Calculated properties

Q: What does PBE give for a neutral missing Al atom (v_{Al}) in CuAu-ordered InAlAs₂ (under -2.4% of biaxial strain in the (001) plane, 32-atom cell)?
A: The calculated widest gap near the Fermi level is 0.584 eV and the calculated gap between filled and empty levels is 0.000 eV.

Q: What does optB88-vdW give for a neutral Se-on-S antisite in W2SSe3 (P-1) (24-atom cell)?
A: The calculated widest gap near the Fermi level is 0.943 eV and the calculated gap between filled and empty levels is 0.943 eV.

Task: estimate the PBE+D3(BJ) result for willemite-II trisilicon tetranitride.
Answer: calculated widest gap near the Fermi level 4.130 eV and calculated gap between filled and empty levels 4.130 eV
In experiments on Si3N4 (amorphous), the band gap is 5.0 eV (298 K).

Q: What does PBE give for Mg2GeSiO6 (R3)?
A: The calculated widest gap near the Fermi level is 4.418 eV and the calculated gap between filled and empty levels is 4.418 eV.

Task: estimate the PBE result for ferroelectric caesium dihydrogen phosphate.
Answer: calculated widest gap near the Fermi level 5.345 eV and calculated gap between filled and empty levels 5.345 eV

Task: estimate the HSE06@PBE result for Zn2SSe (R3m).
Answer: calculated widest gap near the Fermi level 2.517 eV and calculated gap between filled and empty levels 2.517 eV

Q: What does revTPSS give for a neutral missing Y atom (v_{Y}) in YLuO₃ (No. 155) (30-atom cell)?
A: The calculated widest gap near the Fermi level is 3.595 eV and the calculated gap between filled and empty levels is 0.062 eV.

Q: What does HSE06@PBE give for the neutral H interstitial (Hᵢ) in Pb₂ClI₃ (No. 156) (36-atom cell)?
A: The calculated widest gap near the Fermi level is 2.059 eV, the calculated gap between filled and empty levels is 0.470 eV, the net spin moment of the cell is 1 μB and the largest spin moment on one atom is 0.069 μB.